DFT results

| compound | symmetry | theory | formation enthalpy [eV/atom] |
|---|---|---|---|
| KFeMo2O8 | P-3m1 | r2SCAN+U | -2.0 |
| Cs2LiLa(BO3)2 | Pbcm | DFT (r2SCAN) | -2.7 |
| RbSrNb2O6 | P4/mmm | DFT (r2SCAN) | -2.9 |
| TlNi3O6 | Cmcm | DFT (r2SCAN) | -1.0 |
| IrB | P-6m2 | DFT (r2SCAN) | -0.2 |
| PrPdGa3 | I-4m2 | DFT (r2SCAN) | -0.8 |
| La4Ti5Si4O22 | C2/m | DFT (r2SCAN) | -3.4 |
| MnCo2In2 | Immm | DFT (r2SCAN) | 0.1 |